Simulation summary

Crystal; Space group; Theory; vib. free energy (50 K) [meV per atom]; vib. free energy (100 K) [meV per atom]; vib. free energy (200 K) [meV per atom]; vib. free energy (298 K) [meV per atom]; vib. free energy (600 K) [meV per atom]; vib. free energy (1000 K) [meV per atom]
monoclinic AgAuS4; P2/c, #13; r2SCAN meta-GGA; 37; 32; 12; -18; -150; -385